Computed values

Formula & Symmetry & Functional & Result \\
\hline
RbNbO3 & Pbcm & r²SCAN & density 4.08 g/cm³; energy above competing phases 105 meV/atom; cohesive energy 5.76 eV/atom \\
C15 YFe2 & Fd-3m & GGA-PBE & volume 16.0 Å³/atom \\
Cu2Pd & I4/mmm & GGA-PBEsol & net moment 0.00 μB/atom \\
CuMgLa & P-62m & phonons alone in PBEsol, at 300 K & mean free path of electrons at 300 K 2.1 nm \\